2×2 adatom structure of clean Ge(111), reaction AsH2C(CH3)3(g) → AsHC(CH3)3* + H* (dissociative adsorption; AsHC(CH3)3 goes to the Ge rest atom and H to the Ge adatom) at an adatom and the nearest rest atom (bare Ge and bare Ge), A = 1.66 nm² per surface cell by RPBE//r²SCAN+rVV10 (remark: r2SCAN+rVV10 missed its lab check on barriers) → activation barrier relative to the adsorbed state 0.17 eV, transition-state energy relative to the separated reactants 0.59 eV, backward reaction barrier 0.75 eV, overall barrier height, largest energy difference between any state and a later, higher one 0.59 eV
amorphous As2Se3, one NH3 molecule by r²SCAN on r²SCAN+rVV10 geometries (remark: not checked against measurements; a learned potential made the glass; in some cells one of the path's saddles is unconfirmed, so the barrier may be too low, or a lower path may be missing) → activation energy for permeation, from the gas phase to the top of the easiest path through the glass (median of 5 cells) 0.64 eV
AlH3(N(CH3)3) adsorbed on Al/Sc-terminated Al3Sc(111) precovered with 3.4 N(CH3)2 per nm², 1.16 nm² cell by optB88-vdW//rev-vdW-DF2 (remark: the same calculation in rev-vdW-DF2 missed its lab check on clean surfaces; the layer rearranges into a higher form than its reference, and a lower one may exist; an adsorbed state may be short-lived) → adsorption energy (negative values indicate binding) -0.57 eV
breakdown of CH3OH* into CH3* and OH* on an Ir(111) surface carrying a preadsorbed O layer of 9.7 atoms per nm², in-plane cell area 1.03 nm² by harmonic transition-state theory on RPBE//rev-vdW-DF2 (remark: the layer rearranges into a higher form than its reference, and a lower one may exist; the barrier may be too high, as the path starts above the reactants' lowest state; the search may have missed a lower arrangement of the layer; the reactant is unbound in this method, so this means little) → log10 of the forward rate coefficient in s⁻¹ at 200 °C -11.4, log10 of the forward rate coefficient in s⁻¹ at 300 °C -7.1, log10 of the forward rate coefficient in s⁻¹ at 400 °C -4.0
Si3H8 adsorbed on Si-terminated tetragonal MoSi2(112) precovered with 1.8 C6H6 per nm², 1.65 nm² cell by r²SCAN+rVV10//rev-vdW-DF2 (remark: the same calculation in rev-vdW-DF2 missed its lab check on clean surfaces; the clean surface's cell may differ in width) → ΔΔE_ads vs. clean surface (positive = weaker binding) -0.10 eV
Si(111), with one H on each top Si atom, after 5.2 exchanges per nm² of H for Cl, one impact of a neutral 25 eV Ar atom, incident along the normal, on a line that passes 1.16 Å from Cl 2.0 Å above the top and 1.16 Å from Si 0.1 Å below the top, slab at 0 K, depths below the host's highest atom, negative above it by r²SCAN molecular dynamics (remark: one trajectory, not a mean) → projectile depth d(t = 34.8 fs) -2.39 Å, projectile depth d(t = 43.3 fs) -1.92 Å, projectile depth d(t = 79.4 fs) -0.93 Å, projectile depth d(t = 141 fs) -1.91 Å, projectile depth d(t = 231.5 fs) -4.12 Å, projectile depth d(t = 293.9 fs) -5.85 Å
cassiterite (tin(IV) oxide), zinc substitutional on tin, charge +1, spin 3/2, about Cs symmetry, nucleus: Sn with 6 O at 2.00 to 2.16 Å, 2.16 Å from the atom with the most spin, mean of 2 alike by r²SCAN on HSE06 geometries (remark: a lower, rearranged state exists) → spin density integrated over the atom's Voronoi cell -0.007 electrons
α-cristobalite SiO2(101) with 2.4 OSiMe3 and 2.4 OH per nm², band of the symmetric Si-C stretch of CH3 bonded to Si (one mode per cell) at the reacting site after the step O-H* + SiMe3(NMe2) → O-SiMe3* + HNMe2, 1.6 nm² cell by rev-vdW-DF2 (remark: one of several forms of this termination; the product may have lower forms) → mean bond distance of the stretching bonds 1.875 Å
bare C54-TiSi2(001), Br atom (bonded to Ti, and to Ti of the surface; Br-Ti 2.87 Å, Br-surface Ti 2.71 Å; one of 2 alike) of intact adsorbed TiBr4, coverage 0.64 per nm² by r²SCAN+rVV10 (remark: the thin slab distorts; the surface is metastable, as it has a lower form; partly dissociated, with a bond stretched by over 18%) → height z (z = 0 at the top heavy atom of the adsorbate-free surface) 2.5 Å
3C-carborundum [F-43m, cubic], silicon self-interstitial, 3C polytype, charge +2, Td symmetry, atom: the defect's Si, with 4 C and 6 Si as neighbours by DFT (r2SCAN) (remark: the ground state's spin is unsure; another spin is lower in r2SCAN) → on-site force constant along the stiffest axis (all other atoms fixed) 28.2 eV/Å², on-site IFC (intermediate axis, other atoms fixed) 27.3 eV/Å², lowest eigenvalue of the single-atom Hessian (all other atoms frozen) 26.2 eV/Å²
cubic calcium difluoride, argon in an interstitial position, lowest-energy state along the hop path by DFT (PBEsol) (remark: not checked against measurements) → isotropic elastic dipole in charge state 0 (positive for lattice expansion) 11.4 eV
5-layer stack of InSe in AbbA BccB CaaC BccB CaaC stacking, bottom-up stacking notation, uppercase anions by optB86b-vdW (remark: not checked against measurements) → a (fixed at the monolayer value) 4.022 Å, electrostatic potential jump from the vacuum below to the vacuum above -14.0 mV, OOP 2D polarization (positive when pointing up) -0.124 pC/m